Computed values

[r2SCAN] LuRu (Pm-3m): density = 12.61 g/cm³, cohesive energy = 5.76 eV/atom, states at Fermi level = 0.79 per eV per atom
[HSE06] monoclinic Pb₂TeO₅ (C2/c): calculated least direct gap = 3.75 eV, calculated band gap with spin-orbit coupling = 3.31 eV, density = 8.64 g/cm³, energy above competing phases = -25 meV/atom; vs measured: density 8.806 g/cm³ (ottoite, calculated from X-ray cell)
[Boltzmann equation in PET-MAD (on a structure that the potential relaxed and DFT didn't)] La4PoO4Se (P4/mmm), temperature: 300: free path beyond which half of the heat is carried at 300 K by the Boltzmann equation in a learned potential = 24.9 nm
[r2SCAN+rVV10] tetragonal Zn₂GeSiAs₄ (I-4): net moment = 0.00 μB/atom